Computed values

With r²SCAN, we obtain for an O vacancy near the interface of SiO2 on Si0.75Ge0.25(001) strained to Si (5.7 Å into the amorphous SiO2 from interface 1, total charge 0, reaction: Si-Si + HF → Si-F + H-Si) (remark: one path at one site in one model; the reactants have a lower arrangement; not checked against measurements) a forward energy barrier of 1.21 eV and a ΔE_rxn of -2.55 eV.
Calculations on a regular O atom near the interface of SiO2 on Si0.5Ge0.5(001) strained to Si (0.5 Å into the amorphous SiO2 from interface 2, total charge +1, reaction: H in a bond of the channel → H on the interface's O) with r²SCAN (remark: one path at one site in one model; more than one step, with one saddle converged; not checked against measurements) yield a forward energy barrier of 1.37 eV and a backward barrier of 1.00 eV.
With r²SCAN, we obtain for a regular Al-O bond near the interface of Al2O3 on Ge(001) (0.9 Å into the amorphous Al2O3 from interface 1, the upper (001) face of Ge against Al2O3, total charge 0, reaction: Al-O + H2O → Al-OH + H-O) (remark: one path at one site in one model; an end point may not be fully relaxed; more than one step, with one saddle converged; the path dips below its start; not checked against measurements) a forward energy barrier of 0.54 eV.
With HSE06, we obtain for an O vacancy near the interface of amorphous La2O3 on amorphous HfO2 (2.3 Å into the amorphous La2O3 from interface 1, total charge +1, reaction: H in the O vacancy → the vacancy + H on a nearby anion) (remark: one path at one site in one model; may include a change elsewhere in the stack; not checked against measurements) a forward energy barrier of 2.01 eV, a backward barrier of 0.26 eV and a ΔE_rxn of 1.75 eV.